DFT results

r2SCAN run on Ca5Si2Bi (space group I4/mcm) finished: electrons outside the atoms per formula unit = 0.31
r²SCAN + spin-orbit coupling run on monoclinic NaBe2GaF8 (space group C2/m) finished: valence spin splitting = 0.00 meV, valence spin splitting coefficient α = 0.00 eV Å, conduction spin splitting = 0.00 meV, conduction spin splitting coefficient α = 0.00 eV Å